Computed values

a-SiOCN (11 at.% H, Si40O40N18C10H14 supercell), one Ar atom, at one cell's bottleneck, in a ring of 9 Si, 6 N and 3 O atoms, centred 1.59 Å from the nearest atom of the undisturbed glass, closest contact Ar to H 2.31 Å, at the transition state by r²SCAN+rVV10 (remark: the glass is a bond-switching model) -> Bader charge of Ar -0.02 e, largest displacement of an atom of the glass 0.85 Å, strain energy of the glass 0.42 eV
an isolated pair of neutral Sn and W atoms, lowest electronic state found by scalar-relativistic r²SCAN -> energy of the next electron configuration found above the lowest (1.6 Å apart) 0.01 eV, energy of the next electron configuration found above the lowest (1.8 Å apart) 0.92 eV, energy of the next electron configuration found above the lowest (2 Å apart) 0.43 eV, energy of the next electron configuration found above the lowest (2.2 Å apart) 0.04 eV, energy of the next electron configuration found above the lowest (2.4 Å apart) 0.37 eV
monoclinic HfO2 [P21/c], C on O's site next to W on Hf's site, charge -1, at a 4-fold site of O, C1 symmetry, local vibrational mode: the only one, mainly a stretch of W-C by PBEsol at r²SCAN's lattice (remark: its lab check passed, but had no case like this) -> harmonic wavenumber 944 cm-1
polar orthorhombic HfO2 (space group 29) with cation-site Gd at 6.25% and compensating O vacancies on 1.56% of the O sublattice, (001) film at +1% biaxial strain, one quasi-random Hf30Gd2O63 cell by r²SCAN+rVV10 (remark: not checked against measurements) -> lattice constant a 5.303 Å, lattice constant b 5.087 Å, lattice constant c 5.046 Å
MoOCl2 adsorbed on Si-terminated tetragonal MoSi2(112) by rev-vdW-DF2 (remark: some starts fell apart, so it may be short-lived) -> shortest bond from adsorbate Mo to surface Si 2.47 Å, shortest bond from adsorbate Mo to surface Mo 3.09 Å, shortest bond from adsorbate Cl to surface Si 2.24 Å, shortest bond from adsorbate O to surface Si 1.66 Å, shortest bond from adsorbate O to surface Mo 2.31 Å, longest Mo-Cl bond length within the adsorbate 2.56 Å
amorphous InGaZnO4 with 6.9 OH per nm², Ta atom (in C10H31N5Ta; bonded to 5 N, and to O of the surface) of reacted Ta(NMe2)5 (turned into C10H31N5Ta (with H from the slab, on Ga and O)), coverage 0.86 per nm² by r²SCAN ΔSCF on r²SCAN+rVV10 geometries (remark: its lab check passed, but had no case like this; one small patch, and a learned potential made the glass; the surface is metastable, as it has a lower form; its calibration, in a metal, may not carry over; other products may be lower; less sure for a transition metal in a compound) -> core-level Ta 4f7/2 binding energy (from the vacuum level of the adsorbate-free surface, calibrated to one measured line) 30.04 eV
gaseous MoOCl2, name: dichlorooxomolybdenum by binary-encounter-Bethe (BEB) theory on Hartree-Fock orbitals with an ωB97M-V threshold (remark: not checked against measurements; Hartree-Fock's electronic state may differ from DFT's) -> total electron-impact ionization cross section at 70 eV 11.0 Å², total electron-impact ionization cross section at 100 eV 10.8 Å², total electron-impact ionization cross section at 200 eV 8.76 Å², total electron-impact ionization cross section at 500 eV 5.23 Å², total electron-impact ionization cross section at 1000 eV 3.19 Å²
amorphous Si3N4 with 4.3×10¹⁴ cm⁻² NH2 and 4.3×10¹⁴ cm⁻² NH, reaction C3H7Cl2Si* + H2 → C3H8Cl2Si + H* at a full inhibitor layer of trichloro(propyl)silane (bound by Si(nPr)Cl3 + H* → SiC3H7Cl2* + HCl; 2.6 per nm²), 1.16 nm² cell by r²SCAN+rVV10 (remark: this method missed its lab check on layers' densities and losses; its edge-sharing tetrahedra may be unusually reactive; one patch of a glass that a learned potential made; the slab has a lower form) -> reaction energy (from the separated reactants to the adsorbed products) 0.56 eV, reaction energy (from the separated reactants to the separated products) 1.14 eV, desorption energy of the gaseous product 0.58 eV